{"compound": "lanthanum aluminum germanide", "space_group": "Cmcm", "method": "r2SCAN", "density [g cm⁻³]": 5.72, "cohesive energy per atom [eV/atom]": 4.49, "density of states at the Fermi energy [per eV per atom]": 0.334}
{"compound": "CsGaSnTe4", "space_group": "I-4", "method": "r²SCAN+rVV10", "density [g cm⁻³]": 4.66, "decomposition energy (negative if stable) [meV per atom]": 94, "cohesive energy per atom [eV/atom]": 2.97}
{"compound": "Mn4Fe2As3", "space_group": "Amm2", "method": "PBE", "density [g cm⁻³]": 7.85, "decomposition energy (negative if stable) [meV per atom]": 9, "cohesive energy per atom [eV/atom]": 3.99, "density of states at the Fermi energy [per eV per atom]": 0.32}
{"compound": "magnesium nitride chloride", "space_group": "R-3m", "method": "r2SCAN", "density [g cm⁻³]": 2.92, "cohesive energy per atom [eV/atom]": 3.76}